| crystal | system | functional | remark | dopant segregation energy relative to the middle of the slab (negative = favorable) [eV per Gd] |
|---|---|---|---|---|
| unsupported 6-cation-layer ZrO2 (-111) slab cleaved from the monoclinic P21/c phase | adsorbate-free, 2 Gd substituted for Zr and 1 O removed per 44 Å² cell, Gd one cation layer below the outermost | PBEsol on r2SCAN+rVV10 geometries | the same calculation in r2SCAN+rVV10 missed its lab check; includes a move of the O vacancy to the surface | -0.518 |
| substrate-free cubic CeO2 film (Fm-3m fluorite phase, (111) orientation, 6 cation layers) | 2 Gd_Ce and 1 V_O in a bare 1×2 cell of 102 Å², dopants in the first subsurface cation layer | one-shot HSE06 on r2SCAN+rVV10 orbitals and geometries | the same calculation in r2SCAN+rVV10 missed its lab check | -0.236 |